Computed values

Q: What does hybrid DFT (HSE06) give for V_O in hexagonal La2O3 [P-3m1, no. 164] (charge -1, spin 1/2, on the O site with 6 La at a mean 2.73 Å, about C3v symmetry, nucleus: La with 7 O at 2.31 to 2.76 Å, 3.86 Å from the atom with the most spin, mean of 3 alike) (remark: this charge is never the stable one; the defect's images may have set the spin's place)?
A: The net spin on the atom (in its Voronoi cell) is 0.005 electrons, the net d spin on the atom (in its PAW sphere) is 0.003 electrons and the net f spin on the atom (in its PAW sphere) is 0.002 electrons.

Q: What does DFT (r2SCAN) give for Mo_i in 4H-SiC (4H polytype, charge 0, atom: Si with 4 C at 1.78 to 2.02 Å and 1 Mo at 2.20 Å, 2.2 Å from the defect)?
A: The Bader charge of Si (ground state) is 2.60 e and the change in the Bader charge of Si (from the perfect crystal) is -0.13 e.

Task: estimate the DFT (r2SCAN) result for an In atom (bonded to 5 O at 2.13 to 2.24 Å) in a-In-Ga-O (cation ratio In:Ga = 3:1) (defect-free, quenched sample 4) (remark: such values missed their lab check, which had only other elements; a learned potential made the glass).
Answer: quadrupole coupling C_Q of ¹¹⁵In 213 MHz and field-gradient asymmetry η 0.23

Task: estimate the LAK on r2SCAN geometries result for an O atom (neighbours Zn at 1.89 Å (which has 3 O), Zn at 2.00 Å (4 O), In at 2.11 Å (5 O), In at 2.26 Å (6 O); 2.7 Å from the defect) at an O vacancy holding one H (charge +1; as H on metal; the missing O was bonded to 2 In and 2 Zn; nearest metals Zn at 2.0 Å, In at 2.2 Å, In at 2.2 Å, Zn at 2.5 Å and Zn at 3.5 Å) in amorphous In-Ga-Zn oxide (In:Ga:Zn = 2:1:1) (remark: such values missed their lab check; a learned potential made the glass).
Answer: quadrupole coupling C_Q of ¹⁷O 1.97 MHz and field-gradient asymmetry η 0.56